Simulation summary

Ca3La3AlGa2Si3 in C2 by HSEsol => calculated band gap 0.00 eV
CsLiSe in P-6m2 by PET-OMAD-S (machine-learned potential) => bulk modulus K 22 GPa